First-principles data

HSE06 ΔSCF on r²SCAN geometries run on MgO in Fm-3m, Na on Mg's site next to Ti on Mg's site, charge +1, atom: Ti with 6 O at 1.93 to 2.04 Å, part of the defect (remark: such values missed their lab check, which had only other elements) finished: ΔEB(Ti 2p) relative to Ti_Mg (q = +2) = -0.50 eV
PBEsol ΔSCF on r²SCAN geometries run on monoclinic ZrO₂ in P2₁/c, titanium-strontium pair (TiZr–SrZr), charge -2, atom: Ti with 6 O at 1.78 to 2.19 Å, part of the defect (remark: such values missed their lab check, which had only other elements) finished: ΔEB(Ti 2p) relative to Ti_Zr (q = 0) = -0.55 eV
PBEsol ΔSCF on r²SCAN geometries run on monoclinic HfO2(010) between TiN(001) electrodes, Ti atom (bonded to 5 N at 2.02 to 2.17 Å and 1 O at 2.18 Å; bonded to the added O; 4.2 Å into the electrode from the electrode's outer plane) at O on N's site (4.2 Å into the electrode from the electrode's outer plane) in a stack (remark: atoms' shifts narrowly missed their lab check; one small model of the interface; the stack has a lower, rebuilt form) finished: Ti 2p chemical shift relative to the same atom in the absence of the defect = -0.01 eV, initial-state Ti 2p binding energy shift relative to the same atom in the defect-free structure = 0.03 eV, core-hole screening contribution to the Ti 2p shift with respect to the same atom in the absence of the defect = -0.04 eV
r²SCAN ΔSCF run on monoclinic-phase HfO₂(001) capacitor with Ti₃AlC(001) electrodes, Ti atom (bonded to 2 C at 2.19 to 2.21 Å, 3 Al at 2.64 to 2.93 Å and 1 Hf at 3.23 Å; bonded to the added C; in the electrode's outer plane) at C on O's site (1.5 Å outside the electrode's outer plane) in a stack (remark: atoms' shifts narrowly missed their lab check; one small model of the interface; atoms move off their sites; the stack's own moments are left out) finished: Ti 2p chemical shift relative to the same atom in the absence of the defect = -0.23 eV
PBEsol ΔSCF on r²SCAN geometries run on HfZrO₄ in Pc, titanium-magnesium pair (TiHf–MgHf), polar orthorhombic phase, Hf and Zr in alternate (001) planes, charge 0, atom: Ti with 6 O at 1.84 to 2.29 Å, part of the defect (remark: such values missed their lab check, which had only other elements) finished: ΔEB(Ti 2p) relative to Ti_Hf (q = 0) = -0.21 eV
r²SCAN ΔSCF run on HfSiO₄ in I4₁/amd, titanium-nitrogen pair (TiHf–NO), charge -1, atom: Ti with 1 N at 1.83 Å and 7 O at 2.08 to 2.49 Å, part of the defect (remark: such values missed their lab check, which had only other elements) finished: ΔEB(Ti 2p) relative to Ti_Hf (q = 0) = -1.45 eV, initial-state term of ΔEB(Ti 2p) (reference: Ti on the Hf site, defect charge 0) = -1.64 eV, final-state contribution to the Ti 2p core-level shift relative to Ti on the Hf site in charge state 0 = 0.19 eV
PBEsol ΔSCF on r²SCAN geometries run on antiferrodistortive SrTiO₃, rhenium atom occupying a titanium lattice site (ReTi), charge +3, atom: Ti with 6 O at 1.92 to 2.00 Å, 5.5 Å from the defect (remark: such values missed their lab check, which had only other elements) finished: Ti 2p core-level shift relative to the perfect crystal = 0.10 eV
PBEsol ΔSCF on r²SCAN geometries run on o-Hf₀.₅Zr₀.₅O₂ layer with TiN(111) contacts on both sides and a surplus of 5.6 O atoms per nm², Ti atom (bonded to 3 N at 1.98 to 2.11 Å, 2 O at 2.15 to 2.17 Å and 1 Cl at 2.35 Å; bonded to the added Cl; in the electrode's outer plane that the polarization points towards) at Cl on O's site (1.5 Å into the orthorhombic Hf0.5Zr0.5O2 from the electrode's outer plane that the polarization points towards) in a stack (remark: atoms' shifts narrowly missed their lab check; one small model of the interface; the oxide has a head-to-head domain wall) finished: Ti 2p chemical shift relative to the same atom in the absence of the defect = -0.33 eV, initial-state Ti 2p binding energy shift relative to the same atom in the defect-free structure = -0.40 eV, core-hole screening contribution to the Ti 2p shift with respect to the same atom in the absence of the defect = 0.07 eV
PBEsol ΔSCF on r²SCAN geometries run on bixbyite In₂O₃, oxygen-titanium pair (Oᵢ–Ti(In)), charge -1, on the In site with 6 O at 2.13 to 2.23 Å, atom: Ti with 7 O at 1.81 to 2.61 Å, part of the defect (remark: such values missed their lab check, which had only other elements) finished: ΔEB(Ti 2p) relative to Ti_In (q = +1) = -1.08 eV
PBEsol ΔSCF on r²SCAN geometries run on m-HfO₂, titanium-barium pair (TiHf–BaHf), charge -2, atom: Ti with 6 O at 1.76 to 2.16 Å, part of the defect (remark: such values missed their lab check, which had only other elements) finished: ΔEB(Ti 2p) relative to Ti_Hf (q = 0) = -0.78 eV